Simulation summary

Ru₃Al (Fm3̄m), on the lattice of Fe3Al; PBEsol+DMFT; computed band gap: 0.0 eV
Bi₂O₂S (bismuth oxysulfide) (P3̄m1), +2% biaxial strain in the (0001) plane; SOGGA11; volume: 19 Å³ per atom
Cs₂AgAuTe₂ (P6̄m2); PBEsol; bulk modulus: 29 GPa
chalcopyrite CuGaTe2 (I-42d), -0.75% uniaxial strain along [001]; RS-DDH; computed smallest direct gap: 1.041 eV [lab value: unstrained CuGaTe2 (chalcopyrite, I-42d): band gap 1.23 eV]